{"compound": "La(OH)₂I", "space_group": "P2₁/m", "method": "r2SCAN shifted to the HSE06 gap", "direct optical absorption onset E_onset at 1 μm⁻¹ [eV]": 4.42, "computed absorption onset energy minus bandgap [eV]": 0.26, "direct optical absorption onset E_onset at 10 μm⁻¹ [eV]": 4.94, "optical absorption coefficient for vertical transitions at a wavelength of 589 nm [per μm]": 0.00, "photovoltaic efficiency limit of a 0.5 μm film from direct optical transitions [%]": 0.0}